At the DFT (r2SCAN) level, CuTmEuS₃ [#63] (remark: 4f moments left out; the magnetic order is undecided) shows a magnetization M of 1.17 Bohr magnetons per atom.
According to r²SCAN+rVV10, InAu [#63] has a magnetization M of 0.00 Bohr magnetons per atom.
At the r²SCAN+U level, NiMn3O8 [P4332] (remark: the magnetic order is undecided) shows a magnetization M of 0.75 Bohr magnetons per atom.
At the DFT-PBE level, rock-salt ScP shows a magnetization M of 0.00 Bohr magnetons per atom.
According to HSE06+D3, Ga2SeS [R3m] has a magnetization M of 0.00 Bohr magnetons per atom.
According to r²SCAN+rVV10, Cd₄PCl₅ [#12] has a magnetization M of 0.00 Bohr magnetons per atom.
At the DFT (r2SCAN) level, HP1-SiS₂ shows a magnetization M of 0.00 Bohr magnetons per atom.
According to DFT-PBE, Be₂Ni [#139] has a magnetization M of 0.00 Bohr magnetons per atom.
According to r²SCAN+rVV10, BaIBr [#62] has a magnetization M of 0.00 Bohr magnetons per atom.
According to r²SCAN+rVV10, GaSrSiH [#156] has a magnetization M of 0.00 Bohr magnetons per atom.
At the DFT (r2SCAN) level, Be3Sb2O6 [I-43m] shows a magnetization M of 0.00 Bohr magnetons per atom.
At the DFT (r2SCAN) level, GaRbTe₂ [#140] shows a magnetization M of 0.00 Bohr magnetons per atom.
According to DFT (r2SCAN), CaRuSi [P4/nmm] has a magnetization M of 0.00 Bohr magnetons per atom.
At the DFT-PBE level, CsCu4Se3 [P4/mmm] shows a magnetization M of 0.00 Bohr magnetons per atom.
At the r²SCAN+rVV10 level, LuTeI [#59] shows a magnetization M of 0.00 Bohr magnetons per atom.
At the r²SCAN+rVV10 level, AgLiO₂ [#98] shows a magnetization M of 0.00 Bohr magnetons per atom.
According to r²SCAN+rVV10, WSeBr [F-43m] has a magnetization M of 0.00 Bohr magnetons per atom.
At the DFT (r2SCAN) level, TiOs₂Si [#225] shows a magnetization M of 0.00 Bohr magnetons per atom.
At the DFT (r2SCAN) level, ordered NiSn₀.₂₅Ge₀.₇₅ [#187] shows a magnetization M of 0.00 Bohr magnetons per atom.
According to DFT (r2SCAN), GaBa₂SbO₆ [#225] has a magnetization M of 0.00 Bohr magnetons per atom.
At the r²SCAN+D4 level, GdIBrCl [#2] shows a magnetization M of 0.00 Bohr magnetons per atom.
According to DFT (r2SCAN), BeSrF₄ [#14] has a magnetization M of 0.00 Bohr magnetons per atom.
According to r²SCAN+rVV10, ZnInIO6 [P321] has a magnetization M of 0.00 Bohr magnetons per atom.
At the r²SCAN+rVV10 level, ThSiTe [Imm2] shows a magnetization M of 0.00 Bohr magnetons per atom.